Relaxed structures from a DFT study of the aqueous cleavage of the W-N bond of WO2(OH)-NHWO2OH (a cluster model of the oxidised surface of a nitride of W) by F⁻; 3 further explicit waters

They can include metastable forms and fragments. Learned potentials proposed many of the starting structures.

The reactants' complex (1 F, 9 H, 1 N, 9 O and 2 W atoms, charge -1, singlet), relaxed in B3LYP-D4 in a continuum of water:
22
pbc="F F F"
O -1.973 -1.873 0.589
W -2.033 -0.78 -0.797
O -0.967 -1.339 -2.086
O -3.679 -0.643 -1.387
N -1.337 1.008 -0.126
W 0.664 1.161 1.335
O 2.08 1.009 2.337
O 0.444 2.873 1.162
O -0.728 0.81 2.63
F 1.124 2.302 -2.347
O 1.493 0.839 -0.425
O 1.567 -1.761 -1.139
O 0.597 -1.176 1.335
H 1.269 1.709 -1.556
H -2.053 1.484 0.434
H -0.693 -0.01 3.146
H -1.115 1.632 -0.909
H 1.656 -0.081 -0.751
H 0.705 -1.766 -1.622
H 2.204 -2.263 -1.668
H -0.312 -1.551 1.262
H 1.087 -1.585 0.585

The products' complex (1 F, 9 H, 1 N, 9 O and 2 W atoms, charge -1, singlet), relaxed in B3LYP-D4 in a continuum of water:
22
pbc="F F F"
O -0.726 3.191 1.835
W -0.302 1.622 1.206
O 1.606 1.72 1.312
O -0.583 0.349 2.37
N -2.515 1.293 0.735
W -0.806 -2.291 -0.598
O -2.283 -1.697 0.126
O 0.415 -2.401 0.655
O -0.266 -1.09 -1.778
F -1.094 -3.985 -1.411
O 2.431 -0.479 -2.146
O -0.257 1.443 -0.709
O 2.667 -0.657 0.62
H 2.705 -0.566 -0.362
H -2.642 0.322 0.421
H -0.298 0.555 -1.136
H 2.464 0.444 -2.439
H 1.471 -0.691 -2.099
H -2.868 1.907 -0.004
H 1.918 -1.277 0.754
H 2.078 0.864 1.094
H -3.113 1.425 1.554

An intermediate (1 F, 9 H, 1 N, 9 O and 2 W atoms, charge -1, singlet), relaxed in B3LYP-D4 in a continuum of water:
22
pbc="F F F"
O -0.484 1.377 3.549
W -0.046 1.057 1.885
O -0.14 2.537 0.94
O 1.586 0.356 1.822
N -1.292 -0.328 1.072
W -0.561 -2.04 -0.569
O -1.526 -3.123 0.399
O -0.037 -3.036 -1.897
O 1.061 -2.013 0.432
F -2.065 -1.173 -1.439
O 0.303 -0.193 -1.477
O -1.062 2.096 -1.657
O 2.694 0.714 -0.682
H -0.822 2.382 -0.748
H -2.071 0.127 0.583
H 1.351 -1.254 0.985
H -1.712 -0.911 1.804
H -0.255 0.626 -1.597
H -2.023 1.97 -1.635
H 2.472 0.636 0.275
H 3.411 0.079 -0.828
H 1.217 0.112 -1.217

An intermediate (1 F, 9 H, 1 N, 9 O and 2 W atoms, charge -1, singlet), relaxed in B3LYP-D4 in a continuum of water:
22
pbc="F F F"
O 0.685 2.6 2.566
W 0.223 1.499 1.289
O 0.584 2.339 -0.208
O 1.746 0.338 1.42
N -0.632 -0.335 0.096
W 0.323 -1.551 -1.399
O -0.209 -3.07 -0.747
O 0.914 -2.014 -3.192
O 1.91 -1.333 -0.676
F -1.393 -1.086 -2.36
O 0.7 0.619 -2.261
O -0.439 -0.041 3.003
O -1.689 1.858 1.458
H 0.305 -0.36 3.539
H -1.502 -0.018 -0.339
H 1.908 -0.311 0.693
H -0.931 -0.985 0.829
H 0.674 1.334 -1.572
H -1.083 0.324 3.631
H 0.248 -1.993 -3.896
H -2.378 1.317 1.049
H 0.036 0.868 -2.923

The products' complex (1 F, 9 H, 1 N, 9 O and 2 W atoms, charge -1, singlet), relaxed in B3LYP-D4 in a continuum of water:
22
pbc="F F F"
O 1.518 3.001 -1.663
W 0.721 1.624 -0.892
O 2.271 0.394 -0.777
O 0.386 1.727 0.863
N -1.163 2.914 -1.069
W 0.128 -2.522 1.373
O 1.655 -1.475 1.017
O 0.31 -2.706 3.093
O 0.601 -4.082 0.755
F -1.788 -2.846 1.282
O -0.393 -1.961 -0.811
O -0.226 0.464 -1.867
O -0.837 -0.471 1.682
H -0.362 0.368 1.392
H -1.982 2.443 -0.675
H -0.366 -1.026 -1.171
H 3.093 0.785 -0.44
H -1.224 -2.35 -1.127
H -1.388 3.135 -2.044
H -1.752 -0.391 1.37
H 1.864 -0.829 0.285
H -1.066 3.806 -0.576

The reactants' complex (1 F, 9 H, 1 N, 9 O and 2 W atoms, charge -1, singlet), relaxed in B3LYP-D4 in a continuum of water:
22
pbc="F F F"
O 0.227 -0.685 -3.048
W 0.004 0.342 -1.676
O -1.861 -0.81 -1.082
O -1.255 1.57 -2.46
N 0.719 -1.08 -0.202
W 1.565 -0.432 1.758
O 1.291 1.221 2.268
O 2.559 -1.292 2.901
O -0.118 -1.187 2.306
F -2.328 -0.218 1.284
O 3.027 -0.075 0.509
O -0.752 1.477 0.195
O 1.488 1.244 -1.556
H -2.614 -0.597 -1.655
H 1.48 -1.558 -0.698
H -0.986 -0.865 1.937
H 0.004 -1.794 -0.043
H 2.801 0.43 -0.295
H -0.059 1.739 0.833
H -1.421 0.949 0.726
H -1.604 2.27 -1.884
H -2.169 -0.65 -0.118

A reactant or product on its own (3 H, 1 N, 6 O and 2 W atoms, singlet), relaxed in B3LYP-D4 in a continuum of water:
12
pbc="F F F"
O 1.04 -1.077 -1.86
W 0.674 -1.656 -0.275
O 2.083 -2.374 0.423
O -0.694 -2.953 -0.305
N 0.185 -0.097 0.815
W -0.658 1.573 0.216
O -1.735 1.18 -1.079
O 0.614 2.803 -0.432
O -1.555 2.213 1.544
H -1.362 -2.948 -1.013
H 0.42 -0.152 1.815
H 0.988 3.489 0.15

A reactant or product on its own (3 H, 1 N, 3 O and 1 W atoms, singlet), relaxed in B3LYP-D4 in a continuum of water:
8
pbc="F F F"
N -0.688 1.236 -0.021
W 0.221 -0.417 -0.405
O -0.656 -1.235 -1.658
O 1.828 -0.019 -0.914
O 0.245 -1.563 1.109
H -1.69 1.381 -0.156
H -0.208 2.09 0.27
H 0.948 -1.473 1.776
